Calculated properties

* isolated neutral Cl–I atom pair, lowest electronic state found, head-on collision, vs. center-of-mass energy: scalar-relativistic MP2 (remark: not checked against measurements) classical turning point at 1000 eV 0.593 Å
* non-crystalline RuO2 skin on Ru(0001) carrying 3.8 OH groups per nm² (native oxide of ruthenium, modelled), tricarbonyl(trimethylenemethane)ruthenium adsorbed on a full inhibitor layer of acetic acid (bound by AcOH + OH* → C2H3O2* + H2O; 3.8 per nm²), simulation cell cross-section 1.57 nm²: r2SCAN+rVV10 (remark: one patch of a glass that a learned potential made) shortest distance from the molecule's H to an inhibitor's O 2.51 Å, precursor Ru height relative to the top of the undisturbed layer (highest heavy atom) 0.5 Å, Bader charge of the adsorbate 0.01 e
* amorphous HfO2 with 6.7 OH per nm², reaction [C6H5S]* + HfCl4 → Cl* + [C6H5S]HfCl3 at a full inhibitor layer of benzenethiol (bound by PhSH + OH* → C6H5S* + H2O; 4.2 per nm²), less one molecule per cell,, 1.19 nm² cell, gas at 10 Pa: transition-state theory on ωB97M-V//r2SCAN+rVV10 (remark: not checked against measurements; from a constrained structure, not a true saddle; one patch of a glass that a learned potential made; the products lie above the transition state; with estimated vibrations) activation energy for reaction out of the adsorbed state from the Arrhenius equation at 250 °C 0.87 eV, log10 of the rate constant from the adsorbed state in s⁻¹ at 250 °C 4.7, log10 of the fraction of impinging molecules that react at 250 °C -0.4
* the reaction BO* → B* + O* on Ru/Si-terminated CsCl-type RuSi(110): r2SCAN+rVV10//rev-vdW-DF2 (remark: not checked against measurements) reaction energy for separately adsorbed reactants and products 1.15 eV
* amorphous Al2O3 with 7.2 OH/nm², reaction O-H* + Ru(tmm)(CO)3 → O-Ru(CO)3(tmm·H)* (Ru(tmm)(CO)3 = tricarbonyl(trimethylenemethane)ruthenium), simulation cell cross-section 1.11 nm²: HSE06-D3(BJ)//r2SCAN+rVV10 (remark: not checked against measurements; one patch of a glass that a learned potential made; the slab has a lower form) reaction energy with the products still adsorbed, referenced to the separated reactants -0.39 eV
* gas-phase ion-pair formation e⁻ + SbMe2(iPr) → SbMe2⁻ + iPr⁺ + e⁻: ωB97M-V//ωB97X-D3(BJ) (remark: not checked against measurements) thermodynamic threshold energy at 0 K 8.63 eV
* Co(CH3N(CH2)CH2CH2N(CH3)CH3) adsorbed on Si-terminated CoSi2(111): rev-vdW-DF2 minimum adsorbate–surface Co–Si distance 2.31 Å, minimum Co(ads)-Co(surf) bond distance 2.59 Å, minimum adsorbate–surface N–Si distance 2.29 Å, Co–C bond distance in the adsorbate 1.95 Å, Co–N bond distance in the adsorbate 1.99 Å, maximum C-N bond length within the adsorbate 1.50 Å
* the aqueous cleavage of the Si-O bond of Si(CH3)(OH)2-OSiH3 (a cluster model of a low-k organosilicate) by HF with H3PO4, 3 further explicit waters, etchant at 1 mol/L, its parts already together, associative path: r2SCAN-D4/SMD//B3LYP-D4 (remark: this method missed its lab check; in ωB97M-V/SMD it lies below a neighboring minimum, so is no barrier from that side) ΔG of TS2 vs. separated reactants (H transfer, 25 °C) 46.3 kJ mol⁻¹, Gibbs free energy change from the isolated reactants to transition state 3 (silicon–oxygen bond scission) at 25 °C 56.3 kJ mol⁻¹
* isolated neutral K–Sn atom pair, spin-polarized (unrestricted), lowest state found: scalar-relativistic r2SCAN N_α − N_β at R = 0.6 Å 3, N_α − N_β at R = 0.7 Å 3, N_α − N_β at R = 0.8 Å 3, N_α − N_β at R = 0.9 Å 3, N_α − N_β at R = 1 Å 1, N_α − N_β at R = 1.1 Å 1
* dimerized Si0.5Ge0.5(100)-2×1 with one H adsorbed at each end of every dimer, reaction Si-H* + SiH2Cl2 → Si-SiH2Cl* + HCl (ligand exchange on a hydrogen-ended surface), periodic surface cell, 1.22 nm²: transition-state theory on r2SCAN+rVV10 (remark: not checked against measurements; one random arrangement of the alloy) log10 of the surface reaction rate constant in s⁻¹, starting from the adsorbed state, at 300 °C -2.9, log10 of the surface reaction rate constant in s⁻¹, starting from the adsorbed state, at 400 °C -0.5
* the reaction SiCl2(CH3)2* → SiCl(CH3)2* + Cl* on Ru(0001): rev-vdW-DF2 (remark: this method missed its lab check) activation energy from the adsorbed reactant 0.60 eV, transition-state level on the energy profile, with the gas-phase reactant as zero -0.10 eV
* isolated neutral K–Xe atom pair, lowest potential curve found, separated-atom asymptote set to zero: scalar-relativistic r2SCAN (remark: not checked against measurements) interaction energy at a separation of 2 Å 8.777 eV, interaction energy at a separation of 2.2 Å 4.797 eV, interaction energy at a separation of 2.4 Å 2.587 eV, interaction energy at a separation of 2.6 Å 1.381 eV, interaction energy at a separation of 2.8 Å 0.735 eV, interaction energy at a separation of 3 Å 0.394 eV
* isolated neutral Ca–Nb atom pair, lowest electronic state found, head-on collision, vs. center-of-mass energy: scalar-relativistic ωB97M-V (remark: not checked against measurements) classical turning point at 1 eV 2.106 Å, classical turning point at 3 eV 1.865 Å, classical turning point at 10 eV 1.595 Å, classical turning point at 30 eV 1.341 Å, classical turning point at 100 eV 1.053 Å, classical turning point at 300 eV 0.811 Å
* zinc- and titanium-codoped wurtzite AlN, with 8.33% and 8.33% of cation sites occupied, respectively, (0001) film, -1% epitaxial strain, one Al40Zn4Ti4N48 SQS supercell, single-domain state: r2SCAN+rVV10 (remark: this method missed its lab check) d33,f (clamped film, out-of-plane) 4.19 pm/V
* self-trapped holes (a peroxide at charge +2) in amorphous In-Ga oxide (In:Ga = 2:1), on atoms within a few Å of an O site at the top of the valence band, originally bonded to In at 2.14 Å, In at 2.19 Å, In at 2.20 Å, In at 2.27 Å, Fermi level at the conduction band minimum, against the perfect film: HSE (remark: a learned potential made the glass; not checked against measurements, and a related check on crystals missed; a single hole may be bound too weakly; one site in one model) E^f (q = +1) 1.52 eV
* gaseous InHF⁻, singlet, anion of: fluorohydridoindium: ωB97X-D3(BJ) d(In–H) 1.903 Å, d(In–F) 2.091 Å, angle F-In-H 94 degrees
* amorphous mixed oxide of indium, gallium and zinc in the atomic proportions 4:2:3, O atom (bonded to 1 In and 3 Zn at 2.00 to 2.21 Å), quenched structure 2, no defects: HSE06 on r2SCAN geometries (remark: such values missed their lab check; a learned potential made the glass) ¹⁷O QCC (C_Q) -3.40 MHz
* gaseous SnMe3(SiMe3), name: trimethyl(trimethylsilyl)tin: ωB97M-V//ωB97X-D3(BJ) (remark: the ion is at best metastable) proportion of H 1s character in the extra electron's orbital in the optimised anion structure 4 %, proportion of the additional electron's orbital in the relaxed negative ion not described by the free atoms' occupied shells 9 %, RMS orbital radius of the additional electron in the relaxed negative ion 2.7 Å
* gaseous HCOF, name: formyl fluoride: B2GP-PLYP-D3(BJ)//ωB97X-D3(BJ) IE_v 12.70 eV, adiabatic ionisation energy 12.29 eV
* the reaction Ti(cyclo[CCHCHCHCH])(Cp)* → Ti(Cp)* + cyclo[CCHCHCHCH]* on Si-terminated C49-TiSi2(021) (axes a < c < b): optB88-vdW//rev-vdW-DF2 (remark: the same calculation in rev-vdW-DF2 missed its lab check; the surface itself rearranges) activation energy from the adsorbed reactant 1.07 eV
* fluorinated (10-10)-oriented wurtzite ZnO, fluorine areal density 11.9×10¹⁴ cm⁻², ligand transfer F* + HCOOH → HCOO* + HF, which hands HCOO to a top Zn atom (originally bonded to 4 F and 1 O), 1.34 nm^2 surface supercell: HSE06-D3(BJ)//r2SCAN+rVV10 (remark: r2SCAN+rVV10 missed its lab check on barriers; a lower path may exist; the surface is metastable, as it has a lower form) barrier height measured from the adsorbed state 0.60 eV, transition-state energy vs. reactants at infinite separation -0.42 eV, reverse barrier from the adsorbed products 0.10 eV, overall activation barrier including product desorption (maximum energy increase from any state to a subsequent one) 0.84 eV
* aqueous [Si(C3H5O3)(OH)3], tetrahedral, singlet, ligand bound by 1 alcohol O, protonated at carboxyl O; ligand, in any protonation state: L-lactate: B3LYP-D4/C-PCM with no outer waters harmonic wavenumber of the highest-frequency mode 3815 cm-1
* system of two uncharged Ag atoms in free space, lowest-lying state found, classical elastic scattering, repulsive part of the interaction, vs. relative kinetic energy: scalar-relativistic LDA (remark: not checked against measurements) transport cross section at 100 eV 5.19 Å², transport cross section at 300 eV 3.35 Å², transport cross section at 1000 eV 1.87 Å², transport cross section at 3000 eV 1.04 Å²
* amorphous mixed oxide of indium, gallium and zinc in the atomic proportions 2:1:3, Ga atom (with a share of the trapped electrons; neighbours O at 1.80, 1.88 and 1.91 Å; nearest metal In at 2.87 Å; 1.67 Å from the defect) at an O vacancy (charge 0; the missing O was bonded to 2 In, 1 Ga and 1 Zn; nearest metals Ga at 1.7 Å, In at 2.1 Å, In at 2.4 Å, Zn at 2.7 Å and Zn at 2.9 Å): LAK on r2SCAN geometries (remark: such values missed their lab check; a learned potential made the glass; it may ionize in a larger cell) C_Q(⁷¹Ga) -13.8 MHz, η_Q 0.47
* tungsten(VI) oxide in P2_1/c, No. 14, substitutional H impurity at the O site (H_O), at the 4e position coordinated by 2 W atoms, mean bond length 1.91 Å, using elemental reservoirs: rev-vdW-DF2 with HSE06 band edges (remark: a lower state may be missing; not checked against measurements) formation energy with the Fermi level at midgap 2.28 eV, stable charge state q at midgap E_F 1 e
* AlTiN2 in I4_1/amd, No. 141, H at a vacancy trap on the N sublattice, hydrogen with 3 Ti and 3 Al in its coordination shell: r²SCAN (remark: rough, from a coarse k-mesh) relaxation volume 0.8 Å³
* single H substituting for one O in amorphous In–Ga oxide of composition In:Ga = 1:1, charge 0, H coordinated by 2 In (1.85 Å, 1.94 Å), nearest-neighbour O of H at 2.70 Å: r²SCAN (remark: a learned potential made the glass) Bader charge on H -0.43 e
* MgF2(110) slab, reaction MgCl* + F* + SiCl4(g) → MgCl2* + SiFCl3(g) at a top Mg atom (originally bonded to 5 F), 1.58 nm^2 surface supercell: rev-vdW-DF2//r2SCAN+rVV10 (remark: not checked against measurements; a state may be metastable) ΔE of ligand uptake -0.14 eV
* HfF4(100) slab, ligand transfer F* + TiCl4 → Cl* + TiFCl3, which hands Cl to a top Hf atom (originally bonded to 6 F), 1.52 nm^2 surface supercell: HSE06-D3(BJ)//r2SCAN+rVV10 (remark: not checked against measurements) E_ads before reaction (negative = bound) -0.97 eV, reaction energy from the separated reactants to the separated products 0.01 eV, energy of reaction from the isolated reactants to the adsorbed products, without desorption -0.62 eV, ΔE_des of the gaseous product 0.63 eV
* Cl⁻ production by DEA to gas-phase HfCl3(NC4H8) with HfCl2(NC4H8) as the neutral fragment, ligand: pyrrolidino: r2SCAN-D4//ωB97X-D3(BJ) (remark: not checked against measurements) thermodynamic threshold energy at 0 K 1.73 eV
* vacant O site in amorphous InGaZnO4 (270 K/ps quench): HSE06 (relaxed in HSE06) (remark: a learned potential made the glass; probably too shallow; leaves out levels buried in the valence band; some of its traps are shallow in r2SCAN, and may ionise in a larger cell) standard deviation over sites of the occupied Kohn-Sham defect level, charge 0 0.37 eV
* clean Co(0001) single-crystal surface, ordered monolayer of the alkyne C14H26 (R-C≡CH → RCC* + ½ H2, R = dodecyl): optB88-vdW on rev-vdW-DF2 geometries (remark: this kind of calculation missed its lab check) molecular areal density of lowest energy per molecule (candidates 3.81, 4.76 and 5.44) 4.76 molecules/nm²